formula, space group, functional, remark, bulk modulus B [GPa], measured
HfV3Ru4, P4/mmm, GGA-PBEsol, -, 243, -
A15 Cr3Pt, Pm-3n, r²SCAN, -, 283, -
SrCa3Ru4P4, I4mm, PET-OMat-S (machine-learned potential), -, 62, -
K2Mg3SiP4, C222, PET-OMat-S (machine-learned potential), -, 26, -
MgAl2Se4, P-42m, GGA-PBEsol, -, 41, -
IrCuGa4, P4/mmm, HSE, -, 111, -
zinc blende ZnS, -, LDA, -, 87, "bulk modulus = 77 GPa (zincblende, low-temperature limit)"
Ca6GeO8, Fm-3m, rigid-ion Morse (force field), -, 113, -
KLiBe2As2, P-3m1, GGA-PBEsol, -, 40, -
NiAg2Sn2, P-6m2, HSE, -, 91, -
NiLi7, Fm-3m, GGA-PBEsol, -, 22, -
Hg3Ag, Cmmm, LDA, doubtful: it relaxed to a cell whose proportions differ from the given one's by over 8%, 155, -
CrMoAu10, C2/m, PET-OMat-S (machine-learned potential), -, 97, -
Zn3Al, I4/mmm, GGA-PBEsol, -, 86, -
Al3P2As, Pmn21, GFN1-xTB (tight binding), -, 69, -
CsVS2, C2/c, SevenNet-l3i5 (machine-learned potential), -, 13, -
CaPt2GaSi, I4mm, HSE, -, 112, -
Mn2BiS, R-3m, SevenNet-l3i5 (machine-learned potential), -, 79, -
V2In2N, R-3m, PET-MAD-S 1.6 (machine-learned potential), -, 109, -
Cs2K2ZnP2, R-3m, SevenNet-0 (machine-learned potential), -, 13, -
SrAg2Y, Fm-3m, LDA, -, 60, -
In3TeS2, C2/m, HSE06+D3(BJ), -, 31, -
Ag2CdSnSSe3, Cm, GGA-PBEsol, -, 55, -
LiAgS, F-43m, HSE, -, 54, -
Cs3RbCl4, Cmmm, GGA-PBEsol, -, 15, -
SrLaRh2N2, P-4m2, HSE, -, 121, -
WVTiC3, P-6, PET-OMat-S (machine-learned potential), -, 290, -
Ba2PbV6O18, C222, GGA-PBEsol, -, 57, -
Al3PAs2, Imm2, GGA-PBEsol, -, 77, -
Rb3LaBr6, R-3, SevenNet-0 (machine-learned potential), -, 8, -
Cu4Si2S4TeSe, Cm, SevenNet-0 (machine-learned potential), -, 65, -
Zn2GeSiP4, I-4, PET-OMAD-S+D3(BJ) (machine-learned potential), -, 91, -